intermetallic Mg8Au3Bi2 in Cmmm, #65 was studied in r2SCAN meta-GGA, where its resistivity–mean free path product along the worst axis equals 37.7 ×10⁻¹⁶ Ω m². LaCuGe3 (lanthanum copper germanide) in Cmmm, #65 was studied in r2SCAN meta-GGA, where its resistivity–mean free path product along the worst axis equals 44.8 ×10⁻¹⁶ Ω m². Within r2SCAN meta-GGA, SrCu4P2 (strontium copper phosphide) in P42/mnm, #136 is found to have a resistivity–mean free path product along the worst axis of 44.8 ×10⁻¹⁶ Ω m². Within r2SCAN meta-GGA, Sc6AgAl5 in Cmmm is found to have a resistivity–mean free path product along the worst axis of 23.2 ×10⁻¹⁶ Ω m². Sr2CaTaO6 (strontium calcium tantalum oxide) in C2/m, #12 was studied in r2SCAN meta-GGA, where its resistivity–mean free path product along the worst axis equals 79.1 ×10⁻¹⁶ Ω m² and its spin polarization of the current equals -100 %. Within r2SCAN+rVV10, SnSbTeSe2 in P21/m, #11 is found to have a resistivity–mean free path product along the worst axis of 87.4 ×10⁻¹⁶ Ω m². intermetallic Ti2VPd8 in C2/m, #12 was studied in r2SCAN meta-GGA, where its resistivity–mean free path product along the worst axis equals 32.3 ×10⁻¹⁶ Ω m². Ta5VMo6 in Immm was studied in r2SCAN meta-GGA, where its resistivity–mean free path product along the worst axis equals 8.45 ×10⁻¹⁶ Ω m². Within r2SCAN meta-GGA, D022 HfGa3 in I4/mmm, #139 is found to have a resistivity–mean free path product along the worst axis of 16.2 ×10⁻¹⁶ Ω m². Within r2SCAN meta-GGA, Ca3Ru2Ge4 in C2/m is found to have a resistivity–mean free path product along the worst axis of 54.1 ×10⁻¹⁶ Ω m². Within r2SCAN+rVV10, intermetallic BaPt2SnBi in P21/m, #11 is found to have a resistivity–mean free path product along the worst axis of 51.9 ×10⁻¹⁶ Ω m². Within r2SCAN meta-GGA, intermetallic Hf6MoFe5 in Cmmm, #65 is found to have a resistivity–mean free path product along the worst axis of 19.6 ×10⁻¹⁶ Ω m² and a spin polarization of the current of -2 %.